Calculated properties

formula, symmetry, case, theory, remark, result
GaN, P63mc, "wurtzite structure, in compression along [2-1-10], other stresses relaxed", r2SCAN, past the first instability in r2SCAN, length of the most stretched Ga–N bond at 16% compressive strain 1.915 Å; length of the most stretched Ga–N bond at 18% compressive strain 1.910 Å; length of the most stretched Ga–N bond at 20% compressive strain 1.906 Å; length of the most stretched Ga–N bond at 22% compressive strain 1.900 Å; length of the most stretched Ga–N bond at 24% compressive strain 1.897 Å; length of the most stretched Ga–N bond at 26% compressive strain 1.896 Å
an antiparallel bilayer of SnSe2 midway between AbC AcB and AbC BaC stacking, -, "sites lettered from the bottom, anions in capitals, in an applied vertical field D/ε0, positive upward, atoms held fixed", rev-vdW-DF2, not checked against measurements, stacking energy ΔE_stack relative to the AbC AcB registry (applied out-of-plane field -2 V/nm) 25.36 meV per unit cell; stacking energy ΔE_stack relative to the AbC AcB registry (applied out-of-plane field -1 V/nm) 25.64 meV per unit cell; stacking energy ΔE_stack relative to the AbC AcB registry (applied out-of-plane field -0.4 V/nm) 25.79 meV per unit cell; stacking energy ΔE_stack relative to the AbC AcB registry (applied out-of-plane field 0 V/nm) 25.88 meV per unit cell; stacking energy ΔE_stack relative to the AbC AcB registry (applied out-of-plane field 0.4 V/nm) 25.97 meV per unit cell; stacking energy ΔE_stack relative to the AbC AcB registry (applied out-of-plane field 1 V/nm) 26.08 meV per unit cell
the gas-phase reaction BMe2(NHEt) → BHMe2 + HN=CHMe, -, -, PBE0-D3(BJ), not checked against measurements; the saddle lies below the separated products, "enthalpy of activation at 298 K (one step) 226.1 kJ/mol; Δ‡S (one step, 298 K, 1 bar) -17 J/(mol K)"
amorphous In-Ga-Zn oxide (In:Ga:Zn = 3:1:1), -, "O atom (bonded to 3 In; to 4 In without the defect; 2.57 Å from the defect) at an O vacancy holding two H (charge +2; as one H on metal and a hydroxyl; the missing O was bonded to 3 In; nearest metals In at 1.8 Å, In at 2.5 Å, In at 2.7 Å, Zn at 3.3 Å and In at 3.5 Å)", r2SCAN, such values missed their lab check; a learned potential made the glass, C_Q(¹⁷O) 3.10 MHz; ηQ 0.77
one fluorine atom on defect-free free-standing single-layer hexagonal BN, -, -, r2SCAN+rVV10, bonds of the sheet break open; the atom probably desorbs more easily than it passes, zero-point correction to the barrier to pass through the sheet from where it lands 0.02 eV
low-density a-InGaZnO4 (ρ = 5.53 g/cm³), -, "Zn atom (neighbours O at 1.93, 1.98, 2.06 and 2.13 Å; nearest metal Zn at 2.80 Å; 3.3 Å from the defect) at interstitial H (charge +1; as a hydroxyl; nearest metals In at 2.5 Å, Zn at 2.6 Å, Zn at 2.8 Å, Ga at 2.9 Å and Zn at 3.2 Å)", LAK ΔSCF on r2SCAN geometries, "not checked against measurements; a learned potential made the glass; without the cell's charged background, about 0.2 eV higher per unit of positive charge", zinc 2p core-level binding energy minus its mean value in the film without defects 0.67 eV
gas-phase reaction Bi(tBu)3 → Bi(tBu)2 + tBu, -, -, a collision-limit estimate on CCSD(T)//PBE0-D3(BJ), not checked against measurements, log10 of the upper limit to the high-pressure-limit rate constant (s⁻¹) at 200 °C 1.6; log10 of the upper limit to the high-pressure-limit rate constant (s⁻¹) at 300 °C 5.0; log10 of the upper limit to the high-pressure-limit rate constant (s⁻¹) at 400 °C 7.3
solid Al(C12H28NSi2)2(Me) (C12H28NSi2 has SMILES CC(C)(C)C(=C[Si](C)(C)C)[N-][Si](C)(C)C), -, "molecular crystal, space group P21/c, Z = 4 in the primitive cell", PBE0-D4//rev-vdW-DF2, the same calculation in rev-vdW-DF2 missed its lab check on differences between like compounds, "electronic sublimation energy (no vibrational corrections) 121.8 kJ/mol; subl. enthalpy (298 K, ΔE_static − 2RT approximation) 116.9 kJ/mol; D4 dispersion correction to the static sublimation energy 148.9 kJ/mol"
alpha-quartz silicon(IV) oxide, -, "C substitutional on Si complexed with a B substitutional on Si, charge 0, spin 1/2, about C1 symmetry, nucleus: Si with 4 O at 1.60 to 1.66 Å, 1.66 Å from the atom with the most spin", HSE06, the isotropic part lacks core polarization, ²⁹Si principal hyperfine coupling constant (smallest in magnitude) 38.1 MHz; median-magnitude eigenvalue of A(²⁹Si) 39.3 MHz; largest-magnitude principal value of the ²⁹Si hyperfine tensor 41.4 MHz
scission of surface-bound Co(CO)(NO) into surface-bound Co(CO) and NO on the Al/Co termination of CoAl(110), -, -, RPBE//rev-vdW-DF2, the saddle has no imaginary mode on a rigid slab, barrier height from the adsorbed reactant to the transition state 0.49 eV
baddeleyite-type hafnium(IV) oxide, -, "N substitutional on O, on O bonded to 4 Hf at 2.20 Å on average, magnetization 1 μB per cell at charge 0 and 0 μB per cell at charge -1, not the lowest-energy form at charge 0", DD-r2SCAN, one charge is never the lowest (negative U); such values missed their lab check, "Franck–Condon energy EFC in final charge state 0, from the ground-state geometry of initial charge state -1 1.19 eV; dimensionless Huang–Rhys coupling constant S for the defect relaxing in charge state 0 from its charge -1 geometry 37; effective phonon energy ħΩ in charge state 0, along the 0/-1 configuration coordinate 27 meV; Franck–Condon energy EFC in final charge state -1, from the ground-state geometry of initial charge state 0 1.35 eV; dimensionless Huang–Rhys coupling constant S for the defect relaxing in charge state -1 from its charge 0 geometry 37; effective phonon energy ħΩ in charge state -1, along the 0/-1 configuration coordinate 32 meV"
Ti_3 cluster supported on a WS2 monolayer, -, lowest-energy flat-lying configuration, r2SCAN+rVV10, -, shortest intracluster Ti–Ti distance 2.65 Å; shortest distance to a surface S atom 2.26 Å; cluster net charge from Bader analysis 2.71 e; cluster net spin magnetic moment from Hirshfeld analysis 0.0 μB; cluster–substrate binding energy excluding the relaxation of the detached cluster (positive = bound) 6.11 eV
polar orthorhombic (Pca21) Hf0.5Zr0.5O2 with Y on 6.25% of the cation sites and compensating vacancies on 1.56% of the O sites, -, "(111) film at -2% biaxial strain, one quasi-random Hf15Zr15Y2O63 cell, lowest unconstrained path found for polarization reversal in 32 formula units", PBEsol, not checked against measurements, polarization reversal barrier 31.0 meV per formula unit
gaseous AgCl(C2H4)⁺, -, "doublet, cation of: chloro(ethylene)silver", ωB97X-D3(BJ), -, zero-point vibrational energy (ZPVE) 1.478 eV; lowest harmonic vibrational wavenumber 50 1/cm; harmonic wavenumber of the highest-frequency mode 3257 1/cm
cubic boron monoarsenide, "F-43m, cubic", "Co substitutional on B, net charge: -1, number of unpaired electrons: 3", HSE06, "its small supercell probably lowers the symmetry; from a small supercell, whose images affect the defect strongly", Co self-force constant (same in all directions) 18.1 eV/Å²
aqueous [Ga(OH)(H2O)5]²⁺ ion, -, "octahedral, S = 0", ωB97M-V/SMD//B3LYP-D4 with 12 explicit outer waters, a structure keeps a stray imaginary mode, ⟨Σq_IAO⟩ of the outer waters 0.63 e